V2OH2F2 (#15), +2.4% shear deformation between [010] and [001] by r2SCAN meta-GGA (remark: doubtful) → harmonic mean of the directional hole effective masses 4.084 m_0
C14H12O8S4 (#2), at 3 GPa by DFT-LDA → harmonic mean of the directional hole effective masses 2.254 m_0
BaGe3Te4 (#6), (100) biaxial strain, ε = +1.5% by TASK → harmonic mean of the directional hole effective masses 0.377 m_0
Ba2SrPbTe4 (P2/m) by DFT (PBEsol) → harmonic mean of the directional hole effective masses 0.533 m_0, Hill-averaged shear modulus G_H 19.30 GPa, E_Hill 49.05 GPa, ν_H 0.271, polycrystalline longitudinal elastic wave velocity v_l 3.239 km s⁻¹
Ba3As2O8 (R-3m) by WC → harmonic mean of the directional hole effective masses 2.304 m_0
rubidium dibromoiodate (#166), +2.4% strain applied along the [0001] axis by MS1 (remark: doubtful) → harmonic mean of the directional hole effective masses 2.473 m_0
C10H6S2 (P-1) by DFT-LDA (remark: doubtful) → harmonic mean of the directional hole effective masses 3.807 m_0
SrSnO3 (Imma) by mBJ (remark: doubtful) → harmonic mean of the directional hole effective masses 1.855 m_0
MgIn2O4 (Cmce) by AM05 → harmonic mean of the directional hole effective masses 0.507 m_0
Tl2SCl4Br2 (#139) by r2SCAN meta-GGA → harmonic mean of the directional hole effective masses 3.619 m_0
TaZrYO6 (#163) by DFT (PBEsol) (remark: doubtful) → harmonic mean of the directional hole effective masses 1.959 m_0
BaAsO3 (#225) by AM05 (remark: doubtful) → harmonic mean of the directional hole effective masses 0.665 m_0
Au2Cs2SeS5 (#5) by TPSS (remark: doubtful) → harmonic mean of the directional hole effective masses 1.922 m_0
C10H10Br2N2 (#2) by r2SCAN+D3(BJ) → harmonic mean of the directional hole effective masses 3.828 m_0
Sc3O4At (#123) by DFT (PBEsol) → harmonic mean of the directional hole effective masses 0.365 m_0, median energy of optical excitations 5.754 eV
Ag2ZnSiS4 (Pc), at 1.5 GPa by GLLB-SC → harmonic mean of the directional hole effective masses 0.911 m_0
In2Al3P2Sb3 (#8) by DFT (PBEsol) → harmonic mean of the directional hole effective masses 0.149 m_0
Al5N3As2 (#5) by DFT (PBEsol) (remark: doubtful) → harmonic mean of the directional hole effective masses 1.117 m_0
Na2AlH5 (P4/mmm), +3.6% biaxial strain in the (110) plane, other dimensions held by EV93 → harmonic mean of the directional hole effective masses 1.214 m_0, median energy of optical excitations 7.395 eV
Bi2CdS4 (#166), +1.5% axial strain along [1-100] at fixed cross-section by r2SCAN+D3(BJ) → harmonic mean of the directional hole effective masses 1.970 m_0, strain energy E_s 1.480 meV per atom, uniaxial stress σ (positive in tension) 1.423 GPa
HfInAlMgO6 (#146) by r2SCAN+rVV10 (remark: doubtful) → harmonic mean of the directional hole effective masses 3.045 m_0
Sn3Si2GeN8 (#8), at 10 GPa by r2SCAN meta-GGA → harmonic mean of the directional hole effective masses 0.709 m_0
wurtzite CdTe (P63mc), +1.5% shear strain between [0001] and [11-20] by DFT (PBEsol) → harmonic mean of the directional hole effective masses 0.168 m_0, strain energy E_s 0.267 meV per atom, shear stress component 0.177 GPa; vs observed: unstrained CdTe (zincblende, F-43m): hole mass = 0.66 m_e
RbGaP (C2/m) by DFT (PBEsol) → harmonic mean of the directional hole effective masses 0.407 m_0, Hill-averaged shear modulus G_H 20.40 GPa, E_Hill 49.80 GPa, ν_H 0.221, polycrystalline longitudinal elastic wave velocity v_l 3.701 km s⁻¹